reaction Rh(Me-amd)(CO)2* → Rh(CO)2* + Me-amd* on Rh(111) precovered with 15.9 Zn per nm², 1.57 nm² cell, Me-amd: N,N'-dimethylacetamidinate
functional: r²SCAN+rVV10//rev-vdW-DF2
remark: the same calculation in rev-vdW-DF2 missed its lab check on clean surfaces' barriers; the saddle is mainly another motion than the bond's breaking; the slab's lower magnetic state isn't used
energy barrier for the surface reaction from the adsorbed initial state: 0.16 eV
apparent activation energy relative to the gas-phase reactant: -1.57 eV
E<sub>TS</sub>(covered) − E<sub>TS</sub>(clean), both relative to the gas phase: 2.36 eV

reaction Ir(C2H4)2(acac)* → Ir(C2H4)2* + acac* on Ir(211) precovered with 7.7 CO per nm², 1.82 nm² cell, acac: acetylacetonate
functional: rev-vdW-DF2
remark: this method missed its lab check on clean surfaces' barriers; the barrier may be too high, as the path starts above the reactants' lowest state; DFT didn't follow the whole path
energy barrier for the surface reaction from the adsorbed initial state: 0.40 eV
apparent activation energy relative to the gas-phase reactant: -0.53 eV

RhCl(CO)<sub>2</sub>* → RhCl(CO)* + CO* over RhAl(110) terminated by Al and Rh, CH<sub>3</sub> precoverage 5.9 nm⁻², simulation cell of 1.01 nm² in the surface plane
functional: r²SCAN+rVV10//rev-vdW-DF2
remark: the same calculation in rev-vdW-DF2 missed its lab check on clean surfaces' barriers; it may split as it lands
energy barrier for the surface reaction from the adsorbed initial state: 0.10 eV

bond-breaking step NH<sub>3</sub>* → NH<sub>2</sub>* + H* on chlorine-precovered ruthenium (0001), 6.9 Cl nm⁻², simulation cell of 1.02 nm² in the surface plane
functional: r²SCAN+rVV10//rev-vdW-DF2
remark: the same calculation in rev-vdW-DF2 missed its lab check on clean surfaces' barriers
energy barrier for the surface reaction from the adsorbed initial state: 1.78 eV
activation energy of the reverse reaction from the separately adsorbed products: 1.08 eV
apparent activation energy relative to the gas-phase reactant: 0.51 eV
E<sub>TS</sub>(covered) − E<sub>TS</sub>(clean), both relative to the gas phase: 0.57 eV

CH<sub>3</sub>CH<sub>2</sub>C* → CH<sub>3</sub>CHC* + H* on D0₂₃-ZrAl<sub>3</sub>(110), Al-terminated
functional: rev-vdW-DF2
remark: this method missed its lab check
energy barrier for the surface reaction from the adsorbed initial state: 0.50 eV

reaction Ni(cyclo[CCHCHCHCH])(NO)* → Ni(NO)* + cyclo[CCHCHCHCH]* on Ni/Si-terminated NiSi(010) (axes b < a < c)
functional: r²SCAN+rVV10//rev-vdW-DF2
remark: the same calculation in rev-vdW-DF2 missed its lab check; an adsorbate's ring lies on the surface, and has nearly left its metal
energy barrier for the surface reaction from the adsorbed initial state: 0.08 eV

cyclo[CCHCHCHCHCH]* → CHCHCHCHCCH* on Cu(111)
functional: rev-vdW-DF2
remark: this method missed its lab check
energy barrier for the surface reaction from the adsorbed initial state: 2.49 eV

the reaction Ta(NH2)Cp2* → TaCp2* + NH2* on N-terminated ε-TaN(10-11)
functional: r²SCAN+rVV10//rev-vdW-DF2
remark: the same calculation in rev-vdW-DF2 missed its lab check
energy barrier for the surface reaction from the adsorbed initial state: 0.47 eV

reaction AlH(iPr-amd)* → Al(iPr-amd)* + H* on Al/Cu-terminated η2-CuAl(001) (axes b < c < a), iPr-amd: N,N'-diisopropylacetamidinate
functional: r²SCAN+rVV10//rev-vdW-DF2
remark: the same calculation in rev-vdW-DF2 missed its lab check; the barrier may be far too high, as the path may not begin at the reactant's lowest pose
energy barrier for the surface reaction from the adsorbed initial state: 1.09 eV

reaction acac* → CH<sub>3</sub>C(O)CC(CH<sub>3</sub>)O* + H* on Co/Si-terminated CoSi<sub>2</sub>(110), acac: acetylacetonate
functional: r²SCAN+rVV10//rev-vdW-DF2
remark: the same calculation in rev-vdW-DF2 missed its lab check
energy barrier for the surface reaction from the adsorbed initial state: 0.70 eV

reaction SiH<sub>4</sub>* → SiH<sub>3</sub>* + H* on Si-terminated tetragonal MoSi<sub>2</sub>(112) precovered with 2.4 (CH<sub>3</sub>)<sub>3</sub>CN per nm², simulation cell of 1.65 nm² in the surface plane
functional: optB88-vdW//rev-vdW-DF2
remark: the same calculation in rev-vdW-DF2 missed its lab check on clean surfaces' barriers
energy barrier for the surface reaction from the adsorbed initial state: 1.11 eV
activation energy of the reverse reaction from the separately adsorbed products: 1.87 eV
apparent activation energy relative to the gas-phase reactant: 0.75 eV

the reaction CH3C(CH3)N* → CH3C(CH2)N* + H* on Al-terminated NiAl(100)
functional: RPBE//rev-vdW-DF2
energy barrier for the surface reaction from the adsorbed initial state: 1.12 eV

the reaction HfCpCl3* → HfCl3* + (Cp)* on Si-terminated HfSi(210) (axes b < c < a)
functional: optB88-vdW//rev-vdW-DF2
remark: the same calculation in rev-vdW-DF2 missed its lab check; DFT didn't follow the whole path
energy barrier for the surface reaction from the adsorbed initial state: 0.71 eV
apparent activation energy relative to the gas-phase reactant: -1.70 eV

reaction Hf(N(CH3)2)(NH2)(Cp)* → Hf(NH2)(Cp)* + N(CH3)2* on Hf/N-terminated HfN(100)
functional: rev-vdW-DF2
remark: this method missed its lab check
energy barrier for the surface reaction from the adsorbed initial state: 1.11 eV

CHCHCC(a) → C<sub>2</sub>H<sub>2</sub>(a) + C2(a) at the Al-terminated Ni<sub>2</sub>Al<sub>3</sub>(10-11) surface
functional: r²SCAN+rVV10//rev-vdW-DF2
remark: the same calculation in rev-vdW-DF2 missed its lab check
energy barrier for the surface reaction from the adsorbed initial state: 1.28 eV

the reaction ScCp2* → Sc(cyclo[CCHCHCHCH])(Cp)* + H* on Sc/Si-terminated ScSi(010) (axes c < a < b)
functional: RPBE//rev-vdW-DF2
energy barrier for the surface reaction from the adsorbed initial state: 0.77 eV

reaction Mo((CH3)3CN)2(N(CH3)2)2* → Mo((CH3)3CN)2(CH3NCH2)(N(CH3)2)* + H* on Si-terminated Mo3Si(110)
functional: optB88-vdW//rev-vdW-DF2
remark: the same calculation in rev-vdW-DF2 missed its lab check
energy barrier for the surface reaction from the adsorbed initial state: 0.99 eV

ScCl<sub>3</sub>* dissociation to ScCl<sub>2</sub>* and Cl* on the Al/Sc-terminated Al<sub>3</sub>Sc(111) surface at a preadsorbed CH<sub>3</sub>CH(CH<sub>2</sub>)CH<sub>3</sub> coverage of 3.4 nm⁻², simulation cell of 1.16 nm² in the surface plane
functional: rev-vdW-DF2
remark: this method missed its lab check on clean surfaces' barriers; the layer rearranges into a higher form than its reference, and a lower one may exist; the saddle has no imaginary mode on a rigid slab
energy barrier for the surface reaction from the adsorbed initial state: 0.49 eV

elementary step SiH<sub>3</sub>Cl* → SiH<sub>3</sub>* + Cl* on the Si termination of NbSi<sub>2</sub>(10-12) at 6.5 nm⁻² Br precoverage, simulation cell of 1.53 nm² in the surface plane
functional: optB88-vdW//rev-vdW-DF2
remark: the same calculation in rev-vdW-DF2 missed its lab check on clean surfaces' barriers; the surface itself rearranges; only an estimate, as no saddle converged
energy barrier for the surface reaction from the adsorbed initial state: 1.16 eV
activation energy of the reverse reaction from the separately adsorbed products: 0.93 eV
apparent activation energy relative to the gas-phase reactant: 0.78 eV

the reaction Ni(CO)* → Ni* + CO* on Si-terminated NiSi2(111) precovered with 10.4 Si per nm², 1.15 nm² cell
functional: r²SCAN+rVV10//rev-vdW-DF2
remark: the same calculation in rev-vdW-DF2 missed its lab check on clean surfaces' barriers; the surface itself rearranges
energy barrier for the surface reaction from the adsorbed initial state: 1.45 eV
activation energy of the reverse reaction from the separately adsorbed products: 0.25 eV

reaction CoCp(CO)2* → Co(cyclo[CCHCHCHCH])(CO)2* + H* on Co/Si-terminated CoSi(100) precovered with 20.5 Co per nm², simulation cell of 1.56 nm² in the surface plane
functional: optB88-vdW//rev-vdW-DF2
remark: the same calculation in rev-vdW-DF2 missed its lab check on clean surfaces' barriers; a pose with a barely broken bond is lower; an adsorbate's ring lies on the surface, and has nearly left its metal; an adsorbed state may be short-lived; it may split as it lands
energy barrier for the surface reaction from the adsorbed initial state: 0.63 eV

the reaction Mo(CH3)F5* → MoF5* + CH3* on Mo(111)
functional: RPBE//rev-vdW-DF2
remark: a lower path, on which other bonds change too, may exist; only an estimate, as no saddle converged
energy barrier for the surface reaction from the adsorbed initial state: 1.09 eV

dissociation of adsorbed SiH<sub>3</sub>N(CH<sub>3</sub>)<sub>2</sub> into SiH<sub>2</sub>N(CH<sub>3</sub>)<sub>2</sub>* and H* on Ni-terminated δ-Ni<sub>2</sub>Si(100) (lattice parameters b < a < c) bearing 13.4 Si atoms per nm², simulation cell of 1.05 nm² in the surface plane
functional: rev-vdW-DF2
remark: this method missed its lab check on clean surfaces' barriers; the surface itself rearranges
energy barrier for the surface reaction from the adsorbed initial state: 0.52 eV
apparent activation energy relative to the gas-phase reactant: -0.48 eV

CH<sub>3</sub>NC* → CH<sub>2</sub>NC* + H* on the Si/Ti-terminated C54-TiSi<sub>2</sub>(131) surface (lattice parameters a < b < c)
functional: RPBE//rev-vdW-DF2
energy barrier for the surface reaction from the adsorbed initial state: 1.02 eV